Computed values

LiAgHgBr₄ in I-4 by HSE06 hybrid DFT → modulus of rigidity (Hill average) 4.68 GPa, polycrystalline Young's modulus (Hill) 12.27 GPa, C11 14.76 GPa, C12 9.84 GPa, C13 8.82 GPa, C33 13.10 GPa
Mg₂InBi in P4/mmm, As atom occupying a Bi lattice site (As_Bi), 1 in 8 by DFT (PBEsol) → substitutional energy -0.2 eV
YTaO4 in I41md, (110) surface, 9.8 Å film by DFT-LDA → calculated band gap 3.8 eV [lab value: bulk YTaO4 (phase not stated): optical gap 5.1 eV (absorbance spectrum)]
Ge₅SeS₅ in P1 by DFT (PBEsol) → mean S–neighbor distance (5 nearest neighbors) 2.597 angstrom
ScNb₂Si₂ in P4/mbm, neutral antisite Nb on the Sc sublattice (Nb_Sc), 30-atom cell by r²SCAN+D3(BJ)+SOC (remark: doubtful) → near-Fermi-level density of states (DOS, window half-width ≈ 0.4 eV) 0.390 states/eV per atom
BaLaSiGe in Cmc2₁ by MACE-MPA-0 (machine-learned potential) → atomic volume 29 A^3/atom
VRuRhZn in F-43m by optB86b-vdW → near-Fermi-level density of states (DOS, window half-width ≈ 0.4 eV) 0.537 states/eV per atom
Mo₅Ag in C2/m, neutral antisite Ag on the Mo sublattice (Ag_Mo) (site 3 of 3), 36-atom cell, Ag-rich by DFT (PBEsol) → defect formation enthalpy ΔHf 1.2 eV
(110)-oriented BaSrAgBi surface in F-43m, 8.6 Å film by HSE06 hybrid DFT → surface energy γ 0.5 J/m^2
Ni₂AgAl₃ in P3m1, neutral antisite Ni on the Ag sublattice (Ni_Ag), 24-atom cell, from the pure elements by DFT (PBEsol) → defect formation enthalpy ΔHf -0.1 eV
Ca2GdO3 in C2/m, Ta substituting for Ca, 1 in 8 by HSE06 hybrid DFT (remark: doubtful) → substitutional energy 3.9 eV
Hf₄FeSi in P4/mcc by HSE06 hybrid DFT → calculated band gap 0.0 eV
(101)-oriented alpha-copper(I) tetrabromoaluminate surface in P-42c, 15.0 Å film by PBEsol+D3(BJ) → CBM depth below vacuum 3.0 eV
CsNiBr₃ (cesium nickel bromide) in P6₃/mmc, (11-20) face, 11.1 Å film by r2SCAN meta-GGA → CBM depth below vacuum 4.5 eV
SrCaRhGa in R3m, (11-20) surface, 10.6 Å film by HSE06 hybrid DFT (remark: doubtful: it includes the strain energy of another functional's geometry) → surface energy γ 0.7 J/m^2
Nb₂RuSi₂ in P4/mbm by r2SCAN meta-GGA → atomic volume 15 A^3/atom
SiO2 in I-42d, Sb substituting for Si, 1 in 16 by DFT (PBEsol) → total spin moment per cell 1 Bohr magnetons, maximum atom-resolved spin moment 0.152 Bohr magnetons
Au₁₃Cu₃ in Amm2, neutral vacancy on the Au sublattice (V_Au) (site 2 of 7), 32-atom cell, Au-rich by DFT (PBEsol) → defect formation enthalpy ΔHf 0.7 eV
(110)-oriented Ti₅Pt₄Pd surface in P4/mmm, 7.9 Å film by DFT (PBEsol) → surface energy γ 2.3 J/m^2
(101)-oriented Ca₄AlSn₃ surface in I4/mcm, 10.6 Å film by r2SCAN meta-GGA → CBM depth below vacuum 3.1 eV
(110)-oriented RhAsS surface in P2₁3, 4.1 Å film by r2SCAN meta-GGA → mean nearest-neighbour distance 2.246 angstrom, geometric slab thickness excluding atomic radii 4.177 angstrom, minimum nearest-neighbour distance 2.217 angstrom
Pt₅CdP in P4/mmm, neutral antisite P on the Pt sublattice (P_Pt) (11-fold site), 28-atom cell by PBEsol+SOC → near-Fermi-level density of states (DOS, window half-width ≈ 0.4 eV) 0.355 states/eV per atom
NbSe₂I₂ in C2/m by r²SCAN+D3(BJ) → formation enthalpy -0.8 eV atom⁻¹
(10-10)-oriented PbSnSSe surface in R-3m, 6.0 Å film by r2SCAN meta-GGA → mean nearest-neighbour distance 2.690 angstrom, geometric slab thickness excluding atomic radii 7.823 angstrom, minimum nearest-neighbour distance 2.434 angstrom